Simulation summary

Formula, Symmetry, Theory, Mean distance from the Cd site to its 12 nearest neighbours [Å]
Cd8Cu, C2/m, GGA-PBEsol, 3.100
Mg2AgAu3Cd10, Cm, r²SCAN, 3.074